With optB88-vdW//rev-vdW-DF2, we obtain for the dissociation of adsorbed (CH₃)₂NNH₂ into CH₃N(CH₂)NH₂* and H* on Ru(0001) bearing 1.3 hexafluoroacetylacetonate per nm² (1.59 nm² cell, hfac: hexafluoroacetylacetonate) (remark: the same calculation in rev-vdW-DF2 missed its lab check on clean surfaces' barriers; any barrier to entering the layer is left out) an energy of the transition state relative to the gas-phase reactant of -1.85 eV. Calculations on the reaction HCHO* → HCO* + H* on Ir(111) precovered with 3.1 acac per nm² (1.61 nm² cell, acac: acetylacetonate) with RPBE//rev-vdW-DF2 (remark: the layer has a lower arrangement that the search missed; the layer rearranges into a higher form than its reference, and a lower one may exist; the search may have missed a lower arrangement of the layer; any barrier to entering the layer is left out; the saddle is mainly another motion than the bond's breaking) yield an energy of the transition state relative to the gas-phase reactant of 0.38 eV. Calculations on the Mo–(CH₃)₃CN bond scission step Mo((CH₃)₃CN)2(N(CH₃)₂)2* → Mo((CH₃)₃CN)(N(CH₃)₂)2* + (CH₃)₃CN* on an Mo(321) surface carrying 7.8 O atoms nm⁻² (periodic surface cell of 1.67 square nanometres) with RPBE//rev-vdW-DF2 yield an energy of the transition state relative to the gas-phase reactant of 1.73 eV.